First-principles data

According to WC, Zn3Tl3AlGa2O12 (Cm) (remark: doubtful) has a hole mass (harmonic mean over directions) of 2.285 m_e.
At the PBE level, a (11-20)-oriented surface of CuPt-ordered GaAlAs2 (film 8.1 angstroms in thickness) shows an electron affinity of 4.05 eV.
According to PBE0, Tl2ZnI2Cl2 (P21, no. 4) (remark: doubtful: it includes the strain energy of another functional's geometry) has an energy of mixing from Tl2ZnI4 and Tl2ZnCl4 in the P21 structure of 4.685 meV/atom.
At the PBE+D3(BJ) level, the (11-20) surface of GaAlSb2 (R3m) (8.7 Å film) shows an electron affinity of 4.05 eV.